DFT results

ZrNi2Si2 (space group I4/mmm), on the lattice of TaNi2Si2 by mBEEF => density of states within about 0.2 eV of the Fermi level 0.668 states/eV per atom
Ge₃Sn₆C (space group R3m), under 6 GPa by PBEsol => density of states within about 0.2 eV of the Fermi level 0.154 states/eV per atom
Au₄PdIn (space group C2/m) by optB86b-vdW => density of states within about 0.2 eV of the Fermi level 0.331 states/eV per atom
LaScGe₂ (space group Amm2) by PBEsol => density of states within about 0.2 eV of the Fermi level 0.764 states/eV per atom, mean Fermi velocity 2.915 10⁵ m/s, shear modulus (Hill average) 40.50 GPa, Young's modulus (Hill average) 103.7 GPa, Drude plasma energy (mean over directions) 3.024 eV, resistivity times mean free path, ρλ (mean over directions) 18.72 10⁻¹⁶ Ω m²
Al5N2P2As (space group R3m) by PBEsol => density of states within about 0.2 eV of the Fermi level 0.077 states/eV per atom, shear modulus (Hill average) 44.14 GPa, Young's modulus (Hill average) 115.4 GPa, elastic constant C11 150.8 GPa, elastic constant C12 63.55 GPa, elastic constant C13 62.44 GPa
In₄AlAs₂Bi₃ (space group Imm2) by PBEsol => density of states within about 0.2 eV of the Fermi level 0.068 states/eV per atom, shear modulus (Hill average) 18.16 GPa, Young's modulus (Hill average) 47.89 GPa, Poisson's ratio (Hill average) 0.319, longitudinal speed of sound in a polycrystal 3.254 km/s, transverse speed of sound in a polycrystal 1.678 km/s
Ga3AlN3As (space group Pm) by r2SCAN => density of states within about 0.2 eV of the Fermi level 0.038 states/eV per atom
Sr2LuWO6 (space group C2/m) by HSE06 => density of states within about 0.2 eV of the Fermi level 0.300 states/eV per atom, shear modulus (Hill average) 52.50 GPa, Young's modulus (Hill average) 141.7 GPa, Poisson's ratio (Hill average) 0.350, longitudinal speed of sound in a polycrystal 5.431 km/s, transverse speed of sound in a polycrystal 2.611 km/s
Nb₃CrC₄ (space group Pm3̄m), biaxial ε∥ = -2%, (001) plane by HSE06 => density of states within about 0.2 eV of the Fermi level 0.244 states/eV per atom, spin polarisation near the Fermi level -16.56 %, largest spin moment on one atom 2.442 μB, energy relative to the unstrained cell 20.44 meV/atom, mean in-plane stress, positive in tension -16.39 GPa
Hf2AgIn (space group P4/mmm) by r2SCAN => density of states within about 0.2 eV of the Fermi level 0.721 states/eV per atom, mean Fermi velocity 4.114 10⁵ m/s, Drude plasma energy (mean over directions) 4.569 eV, Drude plasma energy (in the basal plane) 4.899 eV, Drude plasma energy (along c) 3.825 eV, resistivity times mean free path, ρλ (mean over directions) 12.05 10⁻¹⁶ Ω m²
Ga5As2Sb3 (space group R-3m), on the lattice of In5As2Sb3 by HSE06 (remark: doubtful: this method may have relaxed the cell to another structure than the given one) => density of states within about 0.2 eV of the Fermi level 0.456 states/eV per atom
NbWB₂ (space group Amm2) by HSE06 => density of states within about 0.2 eV of the Fermi level 0.301 states/eV per atom, mean Fermi velocity 7.173 10⁵ m/s
La₄Mg₃Ga (space group R3̄m), uniaxial [11̄00] strain of +3% by r2SCAN => density of states within about 0.2 eV of the Fermi level 1.087 states/eV per atom, energy relative to the unstrained cell 4.551 meV/atom, uniaxial stress, positive in tension 1.514 GPa
ZrCr₂ (space group Fd3̄m), with the lattice vectors of NbCr₂ by LDA => density of states within about 0.2 eV of the Fermi level 0.655 states/eV per atom, largest spin moment on one atom 0.000 μB
NbIrZn (space group P6̄2m) by MS2 => density of states within about 0.2 eV of the Fermi level 0.798 states/eV per atom
Nb5Ru (space group P4/mmm) by HSEsol => density of states within about 0.2 eV of the Fermi level 0.646 states/eV per atom
TaCuNi (space group P6₃/mmc), with the lattice vectors of TaIrNi by LAK => density of states within about 0.2 eV of the Fermi level 0.666 states/eV per atom, largest spin moment on one atom 0.000 μB
MoIr₂ (space group Cmcm) by HSE06 => density of states within about 0.2 eV of the Fermi level 0.484 states/eV per atom
GaB₄As₃Sb₂ (space group R3m) by LAK => density of states within about 0.2 eV of the Fermi level 0.159 states/eV per atom
HfTaSe₂Te₂ (space group P2/m) by r2SCAN+D3(BJ) => density of states within about 0.2 eV of the Fermi level 0.439 states/eV per atom
TiMoZnAl (space group Pmmm), with the lattice vectors of TiMoAuAl by r2SCAN => density of states within about 0.2 eV of the Fermi level 0.477 states/eV per atom, mean Fermi velocity 4.363 10⁵ m/s, Drude plasma energy (mean over directions) 4.394 eV, resistivity times mean free path, ρλ (mean over directions) 13.74 10⁻¹⁶ Ω m²
AgTaCu₂ (space group P6̄m2) by optB88-vdW => density of states within about 0.2 eV of the Fermi level 0.531 states/eV per atom, mean Fermi velocity 5.505 10⁵ m/s
VRu₂Mg (space group Fm3̄m), under 10 GPa by HSE06 => density of states within about 0.2 eV of the Fermi level 0.621 states/eV per atom, mean Fermi velocity 4.659 10⁵ m/s
WNb2Rh3 (space group P4/mmm) by r2SCAN => density of states within about 0.2 eV of the Fermi level 0.743 states/eV per atom